Computed values

Calculations on rhombohedral ordered Hg0.25Cd0.75Se0.25Te0.75 [R3m, #160] with SevenNet-0 (machine-learned potential) (remark: without LO-TO splitting) yield a maximum zone-center phonon frequency (no LO-TO splitting) of 163 cm^-1. Calculations on orthorhombic Pb4CGe3 [Amm2, #38] with r²SCAN (remark: without LO-TO splitting) yield a maximum zone-center phonon frequency (no LO-TO splitting) of 722 cm^-1. With r²SCAN, we obtain for monoclinic InAl7N5AsP2 [Pm, #6] (uniaxial strain ε = +1% along [010]) (remark: without LO-TO splitting) a maximum zone-center phonon frequency (no LO-TO splitting) of 727 cm^-1. With PBEsol, we obtain for Ag3BiS4 [C2/m] (remark: without LO-TO splitting) a maximum zone-center phonon frequency (no LO-TO splitting) of 275 cm^-1. With LDA, we obtain for orthorhombic Li2GeSe3 [Imm2, #44] (remark: without LO-TO splitting) a maximum zone-center phonon frequency (no LO-TO splitting) of 386 cm^-1. Calculations on wurtzite CdSe [P6_3mc, #186] with HSE06 (remark: without LO-TO splitting) yield a maximum zone-center phonon frequency (no LO-TO splitting) of 183 cm^-1. Experimentally, unstrained BeO (bromellite, P63mc) has a highest zone-centre phonon of 1097 cm⁻¹ (Raman). Calculations on BeO [F-43m] (-1.5% biaxial strain in the (001) plane) with PBEsol (remark: without LO-TO splitting) yield a maximum zone-center phonon frequency (no LO-TO splitting) of 741 cm^-1. With HSE06, we obtain for triclinic K4PdP2S8 [P-1, #2] (remark: without LO-TO splitting) a maximum zone-center phonon frequency (no LO-TO splitting) of 607 cm^-1. Calculations on orthorhombic Ca2AgMg [Amm2, #38] with SevenNet-l3i5 (machine-learned potential) (remark: without LO-TO splitting) yield a maximum zone-center phonon frequency (no LO-TO splitting) of 197 cm^-1. With PBEsol, we obtain for tetragonal RbNa2CuSe2 [I4mm, #107] (remark: without LO-TO splitting) a maximum zone-center phonon frequency (no LO-TO splitting) of 342 cm^-1. With LDA, we obtain for half-Heusler ZrPdGe (remark: without LO-TO splitting) a maximum zone-center phonon frequency (no LO-TO splitting) of 226 cm^-1. Calculations on tetragonal Ba2HFCl2 [P-4m2, #115] (using the Sr2HFCl2 cell parameters) with PBEsol (remark: without LO-TO splitting) yield a maximum zone-center phonon frequency (no LO-TO splitting) of 953 cm^-1. With SevenNet-0 (machine-learned potential), we obtain for RbNaZnO2 [C2/c] (remark: without LO-TO splitting) a maximum zone-center phonon frequency (no LO-TO splitting) of 493 cm^-1. With PBEsol, we obtain for CdZn2Te3 [Cc] (-1.5% biaxial strain in the (001) plane) (remark: without LO-TO splitting) a maximum zone-center phonon frequency (no LO-TO splitting) of 191 cm^-1. With HSE06+D3(BJ), we obtain for trigonal Zr2SnS5Se [P3m1, #156] (under 2 GPa) (remark: without LO-TO splitting) a maximum zone-center phonon frequency (no LO-TO splitting) of 380 cm^-1. Calculations on monoclinic CsCl2 [C2/m, #12] with PBEsol (remark: without LO-TO splitting) yield a maximum zone-center phonon frequency (no LO-TO splitting) of 346 cm^-1.